Calculated properties

IrIn2BiO8 in Cmmm was studied in r²SCAN+rVV10 (remark: not the ground state; doubtful: it includes the strain energy of another functional's geometry), where its formation enthalpy equals -1.3 eV atom⁻¹. Neutral H_i in GeSi5 in C222 (48-atom cell) was studied in r²SCAN, where its calculated max. energy gap near EF equals 0.657 eV and its calculated energy gap between occupied and unoccupied states equals 0.000 eV. Within PBEsol+DMFT, neutral Vac_Au in Ga2AuRh4Fe in P4/mmm (32-atom cell) is found to have a largest lasting magnetic moment of any d shell in the paramagnetic regime of 2.869 Bohr magnetons and a maximum equal-time d-shell moment of 3.032 Bohr magnetons. Within PET-OMat-S (machine-learned potential), AlRu3Sc2 in Cmmm is found to have a formation enthalpy of -0.5 eV atom⁻¹. Y_Zr (site 1 of 4) in Zr5Te6 in P-3m1 (1 in 15) was studied in HSE, where its density of states within about 0.4 eV of the Fermi energy equals 0.462 states/eV per atom. Nb_Ta (site 1 of 2) in TaBiO4 in P-1 (1 in 4) was studied in HSE, where its substitution energy E_sub equals 0.7 eV. Hg substituting for Zn (site 4 of 4) in Ir3Zn7 in P-1 (1 in 21) was studied in r²SCAN+rVV10, where its density of states within about 0.4 eV of the Fermi energy equals 0.273 states/eV per atom. Within HISS, the (110) facet of SrGeF6 in Fm-3m (11.9 Å film) is found to have an electron affinity (EA) of 2.5 eV. ordered Ag3Ta0.5Nb0.5Te4 in P-4m2 was studied in PBEsol+SOC, where its calculated max. energy gap near EF equals 0.966 eV and its calculated energy gap between occupied and unoccupied states equals 0.966 eV. The (100) facet of NbFr2SeBr5 in I4mm (15.1 Å film) was studied in HSE, where its specific surface energy equals 0.1 J m-2. Neutral Vac_Rh (site 2 of 4) in Rh9IrTi2 in P4/mmm (48-atom cell, from the pure elements) was studied in r²SCAN+SOC (remark: doubtful: it includes the strain energy of another functional's geometry), where its formation enthalpy equals 2.8 eV. Mg_Ti in NiAs-type TiSe (1 in 18) was studied in GGA-PBEsol, where its substitution energy E_sub equals 1.1 eV.